Calculations on KInS$_{2}$ (R$\bar{3}$m, rhombohedral) with r2SCAN yield a heat of formation of -1.13 eV per atom.
With r2SCAN+rVV10, we obtain for Cs$_{4}$RbBr$_{5}$ (Immm, orthorhombic) a heat of formation of -2.01 eV per atom.
Calculations on Mg6Rh5Ir (Immm) with r2SCAN yield a heat of formation of -0.44 eV per atom.
Calculations on Ba$_{6}$Sr$_{3}$Ir (Cmcm, orthorhombic) with r2SCAN yield a heat of formation of -0.10 eV per atom.
Calculations on Mg$_{5}$AgGa$_{4}$ (P4/mmm, tetragonal) with r2SCAN yield a heat of formation of -0.13 eV per atom.
Calculations on MgRh6SiAs3 (P-6m2) with r2SCAN yield a heat of formation of -0.68 eV per atom.
Calculations on Y$_{2}$Se$_{2}$S (Immm, orthorhombic) with r2SCAN+rVV10 yield a heat of formation of -2.24 eV per atom.
With r2SCAN, we obtain for trilithium niobate (C2/m, monoclinic) a heat of formation of -2.56 eV per atom.
With r2SCAN, we obtain for LaAu$_{2}$GaAl$_{4}$ (P4/nmm, tetragonal) a heat of formation of -0.67 eV per atom.
With r2SCAN, we obtain for ScHf$_{3}$Ir$_{2}$ (Pmc2$_{1}$, orthorhombic) a heat of formation of -0.84 eV per atom.
With r2SCAN, we obtain for Y$_{5}$Sc$_{5}$Sn$_{6}$ (Amm2, orthorhombic) a heat of formation of -0.82 eV per atom.
Calculations on MnPdPt2 (P4/mmm) with r2SCAN yield a heat of formation of -0.44 eV per atom.
Calculations on MoNiSi (Pnma, orthorhombic) with r2SCAN yield a heat of formation of -0.48 eV per atom.
Calculations on Rb$_{4}$NbO$_{4}$ (I$\bar{4}$, tetragonal) with r2SCAN+rVV10 yield a heat of formation of -2.04 eV per atom.
With r2SCAN+rVV10, we obtain for CsYbAlTe$_{3}$ (Cmcm, orthorhombic) a heat of formation of -1.25 eV per atom.
With r2SCAN+U, we obtain for RbPuVCl$_{6}$ (P$\bar{3}$1c, trigonal) a heat of formation of -2.13 eV per atom.
Calculations on barium hexafluorostannate (Fm$\bar{3}$m, cubic) with r2SCAN yield a heat of formation of -3.31 eV per atom.
With r2SCAN, we obtain for CaGeSi (R$\bar{3}$m, rhombohedral) a heat of formation of -0.48 eV per atom.
With r2SCAN, we obtain for CaLaIrO6 (P-31c) a heat of formation of -2.06 eV per atom.
With r2SCAN+rVV10, we obtain for Cs$_{4}$GeTe$_{6}$ (P2$_{1}$/c, monoclinic) a heat of formation of -0.88 eV per atom.
With r2SCAN, we obtain for Hf$_{3}$RuGa$_{3}$ (Cmcm, orthorhombic) a heat of formation of -0.57 eV per atom.
Calculations on Rb$_{2}$K$_{2}$BeAs$_{2}$ (R$\bar{3}$m, rhombohedral) with r2SCAN+rVV10 yield a heat of formation of -0.54 eV per atom.
Calculations on Ta$_{4}$MoSe$_{10}$ (Cm, monoclinic) with r2SCAN+rVV10 yield a heat of formation of -0.90 eV per atom.
Calculations on Pd$_{2}$PtSb (F$\bar{4}$3m, cubic) with r2SCAN yield a heat of formation of -0.30 eV per atom.